Task: estimate the HSE06 result for NiRhV₆ (Pm3̄, No. 200).
Answer: formation enthalpy -0.28 eV atom⁻¹

Task: estimate the PBEsol result for LiLuTe2 (P-3m1).
Answer: volume 26.3 Å³ per atom